DFT results

crystal  space group  system  method  remark  result
clean NiAl(110)  -  C atom (bonded to 2 H, C and Al, and to Al of the surface) of intact adsorbed AlEt3, adsorbate coverage of 1.08 per nm²  r2SCAN+rVV10  -  shortest C–H bond length 1.10 Å; largest bonded C–H distance 1.11 Å; internuclear distance of the carbon-carbon bond 1.53 Å; internuclear distance of the carbon-aluminum bond 2.23 Å; adsorbate–surface C–Al bond length 2.19 Å; vertical position with respect to the top non-H surface atom prior to adsorption 2.5 Å
cyclo[CCH(O)CHCHCHCH]* + O* → cyclo[CCCH(O)CHCHCH]* + OH* on Rh(211)  -  -  rev-vdW-DF2  this method missed its lab check  reaction barrier referenced to the separately adsorbed reactants 1.14 eV
one F atom replacing one O atom in amorphous In-Zn oxide (In:Zn atomic ratio 1:1)  -  O site coordinated by two Zn (1.95, 2.08 Å) and two In (2.07, 2.14 Å) in the pristine host  DD-PBE0  a learned potential made the glass; not checked against measurements; one site in one model; the ion has left its site, so it's more like an interstitial near a neutral vacancy  trap depth E_c − E_t (+/−) -1.09 eV
InGaZnO4 (R3m) with Sn on 25% of the Zn sites (3.1×10²¹ cm⁻³)  -  crystal with Ga and Zn in separate layers, periodic array of neutral dopants, at the undoped r2SCAN lattice, no spin-orbit coupling  LAK on r2SCAN geometries  not checked against measurements  calculated undoped band-gap energy E_g0 1.981 eV; calculated HOMO–LUMO gap of the doped supercell over the sampled k-points 0.585 eV
two-atom system of uncharged Ne and Hf in free space  -  lowest state found, E(AB) − E(A) − E(B)  scalar-relativistic MP2  not checked against measurements  potential energy of interaction with the atoms 0.25 Å apart 6886.2 eV; potential energy of interaction with the atoms 0.3 Å apart 4437.7 eV; potential energy of interaction with the atoms 0.35 Å apart 2936.6 eV; potential energy of interaction with the atoms 0.4 Å apart 2017.4 eV; potential energy of interaction with the atoms 0.45 Å apart 1432.9 eV; potential energy of interaction with the atoms 0.5 Å apart 1041.0 eV
vacuum-separated HfO2 (010) slab containing 6 cation layers and constructed from the monoclinic structure (space group P21/c)  -  p(1×2) cell, clean slab  r2SCAN+rVV10  not checked against measurements  out-of-plane distance between metal-ion layers 1 and 2, numbered from each free surface and averaged over the two 2.380 Å; out-of-plane distance between metal-ion layers 2 and 3, numbered from each free surface and averaged over the two 2.642 Å; out-of-plane distance between metal-ion layers 3 and 4, numbered from each free surface and averaged over the two 2.571 Å
the gas-phase dissociative electron attachment e⁻ + ZnH(NMe2) → ZnH + NMe2⁻  -  -  B2GP-PLYP-D3(BJ)//ωB97X-D3(BJ)  not checked against measurements  thermodynamic threshold energy at 0 K 2.54 eV
reaction Ir(EtCp)(chd)* → Ir(cyclo[C(CHCH3)CHCHCHCH])(chd)* + H* on Ir(111) precovered with 5.0 O per nm²  -  1.61 nm² cell, chd: 1,3-cyclohexadiene  RPBE//rev-vdW-DF2  any barrier to entering the layer is left out  E_a,app (from the gas-phase reactant) 1.36 eV
a-In–Ga–Zn–O with cation ratio In:Ga:Zn = 1:1:4  -  O atom (bonded to 2 In, 1 Ga and 1 Zn; 3.98 Å from the defect) at an O vacancy (charge 0; the missing O was bonded to 1 In and 3 Zn; nearest metals Zn at 1.5 Å, Zn at 1.7 Å, In at 1.9 Å, Zn at 2.5 Å and Zn at 3.6 Å)  LAK on r2SCAN geometries  such values missed their lab check; a learned potential made the glass  electric quadrupole coupling constant C_Q of the O-17 nucleus -2.97 MHz
polar orthorhombic (Pca21) ZrO2 with Y on 6.25% of the cation sites, Gd on 6.25% of the cation sites and compensating vacancies on 3.12% of the O sites  -  stress-free, one quasi-random Zr28Y2Gd2O62 cell  HSE  a more distorted form of the stress-free polar phase is lower  mean static dielectric constant at fixed strain 25.4; ε_11^S (static, a = long axis) 20.5; ε_22^S (static) 25.6; κ along the polar axis c (static, fixed strain) 30.3
Rb2LaNb2O7 (rubidium lanthanum niobium oxide)  Cmcm  crystal structure from r²SCAN, lattice constants ordered c < b < a  r2SCAN + spin-orbit coupling  -  ballistic-limit conductance per cross-sectional area, current crossing the (111) plane 0.188 ×10¹⁵ S/m²
the reaction Mo(N(CH3)2)3(NH3)* → Mo(N(CH3)2)2(NH3)* + N(CH3)2* on Mo/N-terminated β-Mo2N(001)  -  -  RPBE//rev-vdW-DF2  this method puts whole depositions too far uphill  reaction energy with each species adsorbed separately -1.09 eV
otherwise H-terminated Si(001)-(2×1)  -  reaction BH2* + H* → BH* + H2(g) (elimination from an adsorbed fragment; the group's H leaves with the other site's H) at neighbouring atoms of two dimers in one row (Ge-BH2 and Ge-H), lateral cell area of 2.36 nm²  HSE06-D3(BJ)//r2SCAN+rVV10  not checked against measurements; a lower path may exist; other bonds change too; the path's product lies well above the lowest; the surface rearranged as it relaxed  E_b,rev referenced to the adsorbed products 0.92 eV
Mo(110) with one threefold-site O atom per two top-layer Mo atoms (2×1 periodicity)  -  Si atom (in ClH2Si; bonded to 2 H and Cl, and to O of the surface) of reacted SiH2Cl2 (split into ClH2Si (on O) and Cl (on Mo)), adsorbate coverage of 0.89 per nm²  r2SCAN+rVV10  other products may be lower  internuclear distance of the silicon-hydrogen bond 1.47 Å; internuclear distance of the silicon-chlorine bond 2.05 Å; adsorbate–surface Si–O bond length 1.66 Å; vertical position with respect to the top non-H surface atom prior to adsorption 1.9 Å
charge-compensated W-doped monoclinic HfO2 (P21/c) with W on 6.25% of the metal sites and metal vacancies on 3.12% of the metal sites  -  zero pressure, one Hf29W2O64 SQS  r2SCAN+rVV10  -  average Born effective charge of W 6.51 e; average Born effective charge of Hf 5.18 e; average Born effective charge of O -2.55 e
Ti(OtBu)4 adsorbed on hydroxylated α-Al2O3(0001), with 15.3 bridging OH per nm²  -  molecular adsorption, coverage 0.73 nm⁻²  r2SCAN+rVV10  -  E_def(surface) 0.01 eV; E(adsorbate in adsorbed geometry) − E(relaxed free adsorbate) 0.08 eV; interaction energy between the deformed adsorbate and the deformed surface -1.13 eV; change in nonlocal dispersion energy on adsorption -0.78 eV
amorphous In-Ga-Zn oxide (In:Ga:Zn = 3:2:1)  -  O atom (of a hydroxyl; neighbours Ga at 1.88 Å (which has 5 O), In at 2.42 Å (5 O); H at 0.972 Å; 0.97 Å from the defect) at interstitial H (charge -1; as a hydroxyl; nearest metals Ga at 2.4 Å, In at 2.8 Å, In at 2.9 Å, In at 3.1 Å and Ga at 3.1 Å)  LAK on r2SCAN geometries  such values missed their lab check; a learned potential made the glass; metals trap two of the electrons, and in HSE06 such forms are almost never as stable as charge +1; includes a lasting rearrangement of the glass  electric quadrupole coupling constant C_Q of the O-17 nucleus -6.58 MHz; electric field gradient asymmetry parameter 0.73
SiHMe3 adsorbed on W(110), with half a layer of O in threefold hollows (2×1)  -  molecular adsorption, coverage 0.88 nm⁻²  r2SCAN+rVV10  -  d_min(H_ads-W_surf) 1.95 Å; largest change in silicon-hydrogen bond length on adsorption 0.087 Å; largest change in silicon-carbon bond length on adsorption -0.017 Å
amorphous In-Ga-Zn oxide (In:Ga:Zn = 1:4:1)  -  Zn atom (bonded to 4 O at 1.88 to 1.96 Å), defect-free, quenched sample 1  LAK on r2SCAN geometries  such values missed their lab check; a learned potential made the glass  zinc-67 quadrupolar coupling C_Q -15.1 MHz
clean Co(0001)  -  reaction Ru(tmm)(CO)3 → Ru(tmm)(CO)2* + CO* (Ru(tmm)(CO)3 = tricarbonyl(trimethylenemethane)ruthenium) at a full inhibitor layer of (dimethylamino)trimethylsilane (bound by SiMe3(NMe2) → SiC5H14N* + ½ H2; 2.0 per nm²), slab cell with a surface area of 1.47 nm²  rev-vdW-DF2//r2SCAN+rVV10  not checked against measurements; the inhibitors move aside, over an unknown barrier  energy of the adsorbed products relative to the separated reactants -1.91 eV
Y5S7  C2/m  r2SCAN structure, axes b < c < a  r2SCAN + spin-orbit coupling  -  ρ_0λ from the directionally averaged conductivity in the constant-mean-free-path approximation 64.1 ×10⁻¹⁶ Ω m²
gas-phase dissociative ionization e⁻ + CrO2H(OiPr) → Cr(O)H(OiPr) + O⁺ + 2 e⁻  -  -  PBE0-D3(BJ)//ωB97X-D3(BJ)  not checked against measurements; the double hybrid and the other functionals disagree  thermodynamic threshold energy at 0 K 18.19 eV
gas-phase reaction ZrCl3(NHiPr) → ZrCl3(NH2) + propene  -  -  CCSD(T)//PBE0-D3(BJ)  not checked against measurements  single-step enthalpy barrier at 298 K 286.7 kJ mol⁻¹
aqueous etch step in which water, assisted by H3PO4, cleaves the Si-Si bond of the Si cluster model Si(SiH3)(OH)2-SiH3  -  with 3 extra water molecules treated explicitly, 1 mol L⁻¹ etchant, direct pathway involving no adduct  PBE0-D3(BJ)/SMD//B3LYP-D4  this method missed its lab check  G(reactant complex) − G(separated reactants) at 25 °C 9.4 kJ mol⁻¹; relative Gibbs free energy of transition state 1 at 25 °C (Si–O bond making, Si–Si bond breaking and H transfer, separated reactants = 0) 90.0 kJ mol⁻¹; G_rel of the intermediate after bond scission and attachment of a new group to the center (25 °C, reference: separated reactants) 80.4 kJ mol⁻¹; ΔG(TS2, 3 H transfers) vs. separated reactants at 25 °C 80.9 kJ mol⁻¹; free energy of the product complex with respect to the isolated reactants at 25 °C -83.3 kJ mol⁻¹